Simulation summary

## magnesium cadmium tin oxide (MgCdSn2O6) [No. 146], at 10 GPa
DFT-LDA results
mean electron effective mass: 0.23 m_e

## lanthanum lutetium aluminum oxide (LaLuAl2O6) [No. 164], at 12 GPa
DFT (r2SCAN) results
mean electron effective mass: 0.41 m_e